Calculations on Al2GaP2Sb in #119 with PBEsol yield a volume of 23.0 Å³/atom.